(11-20) KLuO<sub>2</sub> surface (space group P6<sub>3</sub>/mmc), 6.7 Å slab
functional: HSE06
VBM depth below vacuum: 3.96 eV